Relaxed structures from a DFT study of Cl on Sb's site in Al2SbAs (P-4m2)

They can include metastable forms and reference structures, such as a clean host or a free molecule. Learned potentials proposed many of the starting structures, and made any amorphous part.

A periodic cell (Al24As12ClSb11, charge +1, net moment 1 μB), relaxed in HSE06:
48
Lattice="-4.1789 -8.3578 -5.9181 4.1789 -8.3578 5.9181 -8.3578 4.1789 5.9181" pbc="T T T"
Al -4.173 -6.39 -4.078
As -6.328 -6.251 -2.875
As -2.049 -10.422 -2.842
As -2.038 -6.23 -2.844
Al -2.065 -12.565 -1.538
Al -6.307 -8.325 -1.52
Al -2.07 -8.324 -1.505
Al -6.365 -4.136 -1.541
Al -2.141 -4.118 -1.509
Sb -4.171 -12.515 0.015
Sb -8.41 -8.308 0.023
Sb -4.192 -8.322 0.037
Sb -8.523 -4.16 0.031
Sb 0.027 -12.734 0.059
Sb 0.017 -8.348 0.069
Sb -4.262 -4.154 0.059
Sb -0.028 -3.97 0.067
Al -0.022 -10.535 1.573
Al -4.16 -10.421 1.592
Al -8.388 -6.246 1.628
Al -4.205 -6.249 1.644
Al -0.025 -6.175 1.581
Al -4.21 -2.058 1.627
Al -8.384 -2.049 1.606
Al 0.001 -1.949 1.832
As -6.279 -10.405 2.905
As -2.085 -10.444 2.971
As -6.304 -6.255 2.994
As -2.087 -6.239 2.97
As -6.309 -2.051 2.987
As -2.146 -2.039 3.031
Al -6.263 -12.527 4.126
Al 2.06 -8.365 4.104
Al -6.264 -8.363 4.339
Al -1.996 -8.342 4.311
Al -6.295 -4.154 4.333
Al -2.084 -4.169 4.344
Al -6.314 0.044 4.344
Sb -4.125 -8.366 5.877
Sb 0.139 -8.358 5.911
Sb -4.19 -4.157 5.907
Al -4.18 -6.276 7.443
Al 0.028 -6.26 7.487
Al -4.194 -2.06 7.47
As -6.269 -6.32 8.814
As -2.09 -6.293 8.808
As -6.274 -2.039 8.831
Cl -4.194 -4.21 11.077

A periodic cell (Al24As12ClSb11), relaxed in HSE06:
48
Lattice="-4.1789 -8.3578 -5.9181 4.1789 -8.3578 5.9181 -8.3578 4.1789 5.9181" pbc="T T T"
Cl -4.149 -8.332 -4.859
Al -4.154 -6.171 -3.999
As -6.327 -6.223 -2.864
As -2.003 -10.469 -2.835
As -2.004 -6.21 -2.831
Al -2.013 -12.606 -1.554
Al -6.285 -8.341 -1.553
Al -2.053 -8.341 -1.518
Al -6.496 -4.134 -1.51
Al -2.138 -4.097 -1.52
Sb -8.81 -4.164 -0.131
Sb -4.128 -12.555 0.011
Sb -4.177 -8.346 0.028
Sb -4.303 -4.157 0.02
Sb 0 -4.011 0.031
Al -8.414 -6.202 1.515
Al -8.409 -2.116 1.502
Al -4.16 -2.015 1.541
Al -4.144 -10.457 1.595
Al 0.037 -10.517 1.577
Al -4.178 -6.251 1.619
Al 0.039 -6.199 1.587
Al 0.022 -2.133 1.904
As -6.283 -10.455 2.872
As -6.315 -6.265 2.918
As -6.303 -2.077 2.884
As -2.047 -10.471 2.958
As -2.044 -6.273 2.955
As -2.142 -2.106 3.048
Al -6.928 -12.571 4.068
Al 2.797 -8.383 4.094
Al -6.2 -8.395 4.243
Al -6.328 0.028 4.232
Al -1.825 -8.377 4.309
Al -6.259 -4.165 4.268
Al -2.071 -4.22 4.363
Sb -4.039 -8.414 5.778
Sb 0.454 -8.375 5.765
Sb -8.252 -8.508 5.934
Sb -4.191 -4.198 5.905
Sb -4.251 0.048 5.853
Sb -8.301 -4.172 5.953
Al -4.171 -6.372 7.399
Al 0.058 -6.35 7.43
Al -4.172 -2.034 7.417
As -2.086 -6.31 8.738
As -6.214 -6.314 8.817
As -6.206 -2.069 8.828

A periodic cell (Al24As12ClSb11, charge +2), relaxed in DD-RSH-CAM:
48
Lattice="-4.1789 -8.3578 -5.9181 4.1789 -8.3578 5.9181 -8.3578 4.1789 5.9181" pbc="T T T"
As -6.297 -6.283 -2.889
As -2.061 -6.288 -2.896
Al -2.085 -12.556 -1.553
Al -6.24 -8.361 -1.519
Al -2.097 -8.367 -1.506
Al -6.326 -4.159 -1.534
Al -2.136 -4.163 -1.546
Sb -4.156 -12.523 0.04
Sb -8.362 -8.358 0.013
Sb -8.466 -4.184 0.05
Sb -4.219 -4.192 0.047
Sb -4.172 -8.362 0.078
Al 0.015 -10.454 1.633
Al -8.333 -6.289 1.611
Al -4.157 -6.269 1.65
Al 0.022 -6.28 1.63
Al -8.347 -2.073 1.606
Al -4.183 -2.099 1.613
Al -4.156 -10.457 1.651
Al 0.011 -2.357 1.826
Al -0.001 -14.337 1.853
As -6.281 -10.451 2.978
As -2.061 -10.458 3.001
As -10.405 -6.255 3.012
As -6.259 -6.273 2.987
As -2.051 -6.269 2.992
As -6.268 -2.092 2.976
As -2.1 -2.067 3.007
Al -6.295 -12.544 4.272
Al -6.192 -8.363 4.33
Al -1.987 -8.361 4.341
Al 2.129 -8.364 4.268
Al -6.257 -4.182 4.333
Al -6.247 -0.003 4.318
Al -2.06 -4.197 4.358
Sb -8.307 -8.368 5.904
Sb -4.101 -8.37 5.919
Sb -8.329 -4.187 5.95
Sb -4.166 -4.177 5.92
Sb -8.351 -0.003 5.904
Sb 0.125 -8.356 5.964
Al -4.162 -6.277 7.482
Al 0.005 -6.25 7.529
Al -4.159 -2.092 7.495
As -6.223 -6.287 8.89
As -2.104 -6.277 8.883
As -6.216 -2.083 8.895
Cl -4.158 -4.2 11.46

A periodic cell (Al24As12ClSb11, charge +1, net moment 1 μB), relaxed in DD-RSH-CAM:
48
Lattice="-4.1789 -8.3578 -5.9181 4.1789 -8.3578 5.9181 -8.3578 4.1789 5.9181" pbc="T T T"
Al -4.174 -6.394 -4.083
As -6.327 -6.252 -2.876
As -2.05 -10.421 -2.844
As -2.04 -6.232 -2.846
Al -2.065 -12.564 -1.54
Al -6.307 -8.326 -1.521
Al -2.069 -8.324 -1.506
Al -6.369 -4.137 -1.542
Al -2.141 -4.118 -1.51
Sb -4.171 -12.515 0.015
Sb -8.411 -8.308 0.023
Sb -4.192 -8.322 0.037
Sb -8.528 -4.16 0.032
Sb 0.027 -12.737 0.057
Sb 0.018 -8.348 0.071
Sb -4.264 -4.154 0.059
Sb -0.029 -3.967 0.066
Al -0.021 -10.537 1.573
Al -4.16 -10.421 1.594
Al -8.389 -6.246 1.628
Al -4.205 -6.249 1.645
Al -0.024 -6.173 1.581
Al -4.21 -2.059 1.628
Al -8.385 -2.049 1.606
Al 0.001 -1.943 1.827
As -6.28 -10.405 2.907
As -2.084 -10.445 2.971
As -6.304 -6.254 2.994
As -2.086 -6.24 2.97
As -6.309 -2.051 2.986
As -2.145 -2.038 3.029
Al -6.271 -12.527 4.13
Al 2.069 -8.365 4.109
Al -6.263 -8.363 4.338
Al -1.992 -8.343 4.311
Al -6.295 -4.154 4.332
Al -2.083 -4.168 4.342
Al -6.315 0.043 4.343
Sb -4.122 -8.366 5.876
Sb 0.145 -8.358 5.912
Sb -4.19 -4.157 5.906
Al -4.179 -6.277 7.444
Al 0.027 -6.26 7.487
Al -4.194 -2.06 7.471
As -6.268 -6.32 8.815
As -2.09 -6.293 8.809
As -6.273 -2.04 8.833
Cl -4.194 -4.209 11.084

A periodic cell (Al24As12ClSb11), relaxed in DD-RSH-CAM:
48
Lattice="-4.1789 -8.3578 -5.9181 4.1789 -8.3578 5.9181 -8.3578 4.1789 5.9181" pbc="T T T"
Cl -4.149 -8.332 -4.864
Al -4.154 -6.177 -4.001
As -6.327 -6.223 -2.864
As -2.002 -10.469 -2.836
As -2.004 -6.21 -2.831
Al -2.013 -12.606 -1.554
Al -6.285 -8.341 -1.554
Al -2.052 -8.341 -1.519
Al -6.501 -4.135 -1.509
Al -2.139 -4.098 -1.52
Sb -8.816 -4.164 -0.132
Sb -4.128 -12.555 0.011
Sb -4.177 -8.346 0.029
Sb -4.307 -4.156 0.02
Sb 0 -4.007 0.03
Al -8.414 -6.2 1.515
Al -8.41 -2.116 1.501
Al -4.161 -2.013 1.541
Al -4.144 -10.457 1.598
Al 0.037 -10.519 1.577
Al -4.177 -6.25 1.62
Al 0.039 -6.197 1.587
Al 0.022 -2.126 1.902
As -6.283 -10.458 2.874
As -6.315 -6.265 2.917
As -6.304 -2.077 2.883
As -2.046 -10.471 2.96
As -2.043 -6.274 2.956
As -2.142 -2.105 3.046
Al -6.93 -12.572 4.072
Al 2.799 -8.383 4.098
Al -6.199 -8.395 4.241
Al -6.33 0.027 4.23
Al -1.821 -8.377 4.309
Al -6.259 -4.164 4.266
Al -2.071 -4.219 4.362
Sb -4.036 -8.414 5.776
Sb 0.46 -8.374 5.763
Sb -8.25 -8.512 5.933
Sb -4.191 -4.199 5.907
Sb -4.252 0.049 5.853
Sb -8.3 -4.172 5.954
Al -4.171 -6.374 7.4
Al 0.058 -6.352 7.43
Al -4.172 -2.034 7.418
As -2.086 -6.308 8.739
As -6.215 -6.312 8.82
As -6.207 -2.071 8.83
